Computed values

At the HSE level, ZnAu2Sn (#225) shows a cell volume per atom of 19.0 Å3/atom.